Computed values

Li6O2ClBr (P4/mmm); r2SCAN+rVV10; theoretical widest gap near the Fermi level 5.318 eV; theoretical gap between filled and empty levels 5.318 eV
NbMo (Cmmm); PET-OMAD-S (machine-learned potential); volume 16.4 Å³/atom
TaGeSi (P3212); r2SCAN meta-GGA (remark: doubtful: it includes the strain energy of another functional's geometry); energy of formation -0.31 eV/atom
Sc2InN3 (P-3m1), Zn substituting for In, 1 in 6; PW91 (remark: doubtful: it includes the strain energy of another functional's geometry); substitution energy 0.75 eV
(001)-oriented HfTiN2 surface (Pmmn), 15.8 Å thick film; MACE-MPA-0 (machine-learned potential); surface energy 2.27 J/m2
Sr2NF, slab cut parallel to the (11-20) plane, t_film ≈ 8 Å, surface ∥ parent {110}_cubic, outermost F → H; HSE06 hybrid DFT; ionization energy 2.80 eV
SrF2, slab cut parallel to the (110) plane, thickness ≈ 8 Å, Ca substituted for the outermost Sr; DFT (PBEsol); ionization energy 6.89 eV
InGaAl2SbAs3 (Pm), Si(Sb) center, 1/4 substitution; DFT (PBEsol); substitution energy 0.46 eV
(010)-oriented TaNbCN surface (Cm), 7.5 Å thick film; DFT-LDA; theoretical band gap 0.00 eV
TiNbO4 (Cmmm), (100) surface, 6.7 Å film; DFT (PBE); work function 4.68 eV
In3Al2GaP3As3 (P31m); DFT (PBE); energy of formation -0.31 eV/atom
Ta2VC3 (Immm); PET-OMat-S (machine-learned potential); lowest optical phonon at the zone centre (negative if imaginary) 86.92 cm⁻¹